## Ag2AlMo12Pt in P2/m, neutral Mo_{Ag} center (site 1 of 2), simulation box of 32 atoms
r²SCAN results
mean outward displacement of first-shell atoms from the defect site: -0.018 angstrom
maximum atomic displacement in the host lattice: 0.034 angstrom

## AgCsF6Pb in P312
SevenNet-0 (machine-learned potential) results
arithmetic mean of the Voigt and Reuss shear moduli: 5.51 GPa
VRH-averaged elastic modulus E: 14.83 GPa
c11: 29.18 GPa
c12: 19.76 GPa
c13: 9.86 GPa
c33: 17.37 GPa